DFT results

[r2SCAN+D4] B4S6Cl4 (space group P1, #1): calculated electronic band gap = 2.41 eV
[r2SCAN meta-GGA] KBaPt3Au (space group R3m): V/N = 21.1 Å3/atom